compound; case; functional; remark; solute binding energy relative to a substitutional site in bulk RhAl, negative if bound [eV]
Σ3 (112)[11̄0] symmetric tilt CSL boundary in CsCl-type RhAl with Rh substituted by Ru; on a Rh site at a distance of 1.4 Å from the grain boundary plane, 1 solute atom per 0.87 nm² of boundary; DFT (r2SCAN); not checked against measurements; 0.34